Simulation summary

monoclinic Se2 Sn1 Te3 Y6 (space group C2/m) / r²SCAN+rVV10 / reflectance (450 nm) 29 % / reflectance (550 nm) 30 % / reflectance (633 nm) 28 % / reflectance (650 nm) 27 %
monoclinic Y2NiPd intermetallic (space group P21/m) / DFT (r2SCAN) / reflectance (450 nm) 47 % / reflectance (550 nm) 54 % / reflectance (633 nm) 54 % / reflectance (650 nm) 54 %
tetragonal NiPtZn2 intermetallic (space group I4/mmm) / DFT (r2SCAN) / reflectance (450 nm) 55 % / reflectance (550 nm) 54 % / reflectance (633 nm) 59 % / reflectance (650 nm) 60 %
cubic calcium lanthanum telluride Ca6LaTe8 (space group Fm-3m) / r²SCAN+rVV10 / reflectance (450 nm) 28 % / reflectance (550 nm) 20 % / reflectance (633 nm) 17 % / reflectance (650 nm) 17 %
trigonal Y2ZnGa3 intermetallic (space group P3m1) / DFT (r2SCAN) / reflectance (450 nm) 49 % / reflectance (550 nm) 53 % / reflectance (633 nm) 52 % / reflectance (650 nm) 51 %
rhombohedral indium titanium sulfide InTi3S6 (space group R-3) / DFT (r2SCAN) / reflectance (450 nm) 23 % / reflectance (550 nm) 34 % / reflectance (633 nm) 36 % / reflectance (650 nm) 35 %
rhombohedral YRh3 intermetallic (space group R-3m) / DFT (r2SCAN) / reflectance (450 nm) 60 % / reflectance (550 nm) 64 % / reflectance (633 nm) 68 % / reflectance (650 nm) 68 %
Fe2RhGe (space group F-43m) / DFT (r2SCAN) / reflectance (450 nm) 43 % / reflectance (550 nm) 56 % / reflectance (633 nm) 64 % / reflectance (650 nm) 64 %
tetragonal ZrFeAl5 intermetallic (space group P4/mmm) / DFT (r2SCAN) / reflectance (450 nm) 47 % / reflectance (550 nm) 49 % / reflectance (633 nm) 48 % / reflectance (650 nm) 48 %
orthorhombic Sc5Rh6Zn intermetallic (space group Immm) / DFT (r2SCAN) / reflectance (450 nm) 34 % / reflectance (550 nm) 45 % / reflectance (633 nm) 57 % / reflectance (650 nm) 59 %
tetragonal VZnAl2 intermetallic (space group P4/mmm) / DFT (r2SCAN) / reflectance (450 nm) 47 % / reflectance (550 nm) 48 % / reflectance (633 nm) 53 % / reflectance (650 nm) 52 %
NiCuSb4 (space group P21/c) / DFT (r2SCAN) / reflectance (450 nm) 68 % / reflectance (550 nm) 68 % / reflectance (633 nm) 68 % / reflectance (650 nm) 68 %
Y3InSe2 (space group Immm) / r²SCAN+rVV10 / reflectance (450 nm) 37 % / reflectance (550 nm) 42 % / reflectance (633 nm) 43 % / reflectance (650 nm) 43 %
orthorhombic YbPtGa intermetallic (space group Pnma) / DFT (r2SCAN) / reflectance (450 nm) 49 % / reflectance (550 nm) 48 % / reflectance (633 nm) 56 % / reflectance (650 nm) 59 %
tetragonal YAl11 intermetallic (space group I41/amd) / DFT (r2SCAN) / reflectance (450 nm) 84 % / reflectance (550 nm) 85 % / reflectance (633 nm) 86 % / reflectance (650 nm) 86 %
YbCo2Ge2 (space group I4/mmm) / DFT (r2SCAN) / reflectance (450 nm) 44 % / reflectance (550 nm) 38 % / reflectance (633 nm) 47 % / reflectance (650 nm) 48 %
monoclinic Ca4IrGa intermetallic (space group C2/c) / DFT (r2SCAN) / reflectance (450 nm) 46 % / reflectance (550 nm) 55 % / reflectance (633 nm) 59 % / reflectance (650 nm) 60 %
LaPtGeO (space group P4/nmm) / DFT (r2SCAN) / reflectance (450 nm) 37 % / reflectance (550 nm) 35 % / reflectance (633 nm) 29 % / reflectance (650 nm) 29 %
orthorhombic NiAuIn2 intermetallic (space group Imm2) / DFT (r2SCAN) / reflectance (450 nm) 54 % / reflectance (550 nm) 57 % / reflectance (633 nm) 57 % / reflectance (650 nm) 59 %
tetragonal calcium platinum silver germanide Ca2Pt4AgGe3 (space group P-4m2) / DFT (r2SCAN) / reflectance (450 nm) 42 % / reflectance (550 nm) 58 % / reflectance (633 nm) 59 % / reflectance (650 nm) 60 %
ScMg14Zn (space group P4/mmm) / DFT (r2SCAN) / reflectance (450 nm) 83 % / reflectance (550 nm) 85 % / reflectance (633 nm) 85 % / reflectance (650 nm) 85 %
trigonal YHgTl intermetallic (space group P-3m1) / DFT (r2SCAN) / reflectance (450 nm) 57 % / reflectance (550 nm) 58 % / reflectance (633 nm) 58 % / reflectance (650 nm) 59 %
tetragonal Sc5NiPd4 intermetallic (space group P4/mmm) / DFT (r2SCAN) / reflectance (450 nm) 26 % / reflectance (550 nm) 41 % / reflectance (633 nm) 52 % / reflectance (650 nm) 54 %
hexagonal CaZn2 intermetallic (space group P6/mmm) / DFT (r2SCAN) / reflectance (450 nm) 68 % / reflectance (550 nm) 67 % / reflectance (633 nm) 75 % / reflectance (650 nm) 80 %
hexagonal LaCuAgZn3 intermetallic (space group P-6m2) / DFT (r2SCAN) / reflectance (450 nm) 59 % / reflectance (550 nm) 62 % / reflectance (633 nm) 58 % / reflectance (650 nm) 60 %
orthorhombic hafnium niobium silicide HfNbSi2 (space group Pmc21) / DFT (r2SCAN) / reflectance (450 nm) 47 % / reflectance (550 nm) 49 % / reflectance (633 nm) 54 % / reflectance (650 nm) 55 %
SrAg2BSe4 (space group I222) / DFT (r2SCAN) / reflectance (450 nm) 23 % / reflectance (550 nm) 14 % / reflectance (633 nm) 12 % / reflectance (650 nm) 13 %
Ni4BP (space group C2/c) / DFT (r2SCAN) / reflectance (450 nm) 46 % / reflectance (550 nm) 52 % / reflectance (633 nm) 55 % / reflectance (650 nm) 55 %
tetragonal Rh2Ir3 intermetallic (space group I4/mmm) / DFT (r2SCAN) / reflectance (450 nm) 77 % / reflectance (550 nm) 78 % / reflectance (633 nm) 77 % / reflectance (650 nm) 77 %
hexagonal lithium tantalum boride LiTa3B8 (space group P6/mmm) / DFT (r2SCAN) / reflectance (450 nm) 50 % / reflectance (550 nm) 49 % / reflectance (633 nm) 54 % / reflectance (650 nm) 57 %
Sc3CNS (space group P-3m1) / DFT (r2SCAN) / reflectance (450 nm) 28 % / reflectance (550 nm) 33 % / reflectance (633 nm) 29 % / reflectance (650 nm) 30 %
orthorhombic tantalum germanide Ta5Ge (space group Cmmm) / DFT (r2SCAN) / reflectance (450 nm) 50 % / reflectance (550 nm) 56 % / reflectance (633 nm) 59 % / reflectance (650 nm) 59 %